Calculated properties

ZnCd4S2Se3 in R3m, +2% biaxial strain in the (0001) plane, other dimensions held; hybrid DFT (HSE06); lowest Γ-point phonon frequency excluding acoustic modes (imaginary reported as negative) 28.57 cm⁻¹
BeCdZn2Te4 in Cm; DD-RSH-CAM; calculated direct gap Eg,dir 2.554 eV
ORb2Se2Zn2 in C2/m, +2% uniaxial strain along [100]; r2SCAN+D3(BJ); low-frequency dielectric constant 9.1
Cd2Si2P3Sb in C2; HISS; calculated energy gap 1.74 eV